| Compound | Symmetry | Functional | Result | measured |
|---|---|---|---|---|
| InF₃ (indium(III) fluoride) | #167 | DFT-r2SCAN | formation energy -2.80 eV per atom | formation enthalpy -1189 kJ/mol |
| rhombohedral perovskite rubidium germanium triiodide | - | r²SCAN+rVV10 | lowest optical vibration at Γ 21 cm⁻¹; highest vibration at Γ, with the longitudinal shift 170 cm⁻¹; mean frequency of the polar vibrations 32 cm⁻¹ | - |